Simulation summary

Ga2ZrCl6 (P21/c) by r²SCAN+rVV10 shifted to the HSE06 gap -> optical absorption edge at 1 μm⁻¹ (direct transitions only) 3.59 eV, calculated absorption edge offset above Eg 0.16 eV, optical absorption edge at 10 μm⁻¹ (direct transitions only) 3.70 eV, direct optical absorption coefficient α at λ = 589 nm 0.00 per μm, ideal solar conversion efficiency of a 0.5 micron thick PV cell without phonon-assisted absorption 1.1 %
SrNiPtGe2 (I-4m2) by DFT (r2SCAN) -> reflectance (λ = 450 nm) 46 %, reflectance (λ = 550 nm) 39 %, reflectance (λ = 633 nm) 39 %, reflectance (λ = 650 nm) 43 %
YAsO3 (R-3) by r²SCAN+rVV10 -> yttrium 4d occupation number per atom 1.2, VBM-referenced center of mass of the occupied Y 4d partial DOS -2.71 eV, arsenic 4s occupation number per atom 1.3, VBM-referenced center of mass of the occupied As 4s partial DOS -6.37 eV, arsenic 4p occupation number per atom 1.7, VBM-referenced center of mass of the occupied As 4p partial DOS -3.30 eV
nickel diselenide (NiSe2) (P-3m1) by r²SCAN+rVV10 -> bare conduction-electron plasma energy Ep 4.44 eV, minimum Drude plasma frequency over polarization directions 4.34 eV, lowest plasmon energy 6.08 eV, Q_LSP (−ε′/ε″) at 633 nm 0.25, absorptance averaged over the solar spectrum in the opaque limit 37 %, T_vis of a 10 nm film 20 %
GdHI (R-3m) by r²SCAN+rVV10 -> magnetization M 0.00 μB per atom
Sr2Rh3CuGa4 (P-4m2) by DFT (r2SCAN) -> average atomic basin volume of strontium from Bader analysis 17.8 Å³, average atomic basin volume of rhodium from Bader analysis 23.4 Å³, average atomic basin volume of copper from Bader analysis 16.6 Å³, average atomic basin volume of gallium from Bader analysis 16.7 Å³
Zr6CI12 (R-3) by r²SCAN+rVV10 -> pressure coefficient of the band gap dE_g/dP -8.3 meV/GPa, calculated change in band gap per unit volumetric strain 0.17 eV, calculated derivative of the smallest direct gap with respect to ln V 0.21 eV, hydrostatic bulk modulus 20.5 GPa
InSbSe (Pm) by GW (G0W0 from r²SCAN) -> calculated band gap Eg 1.60 eV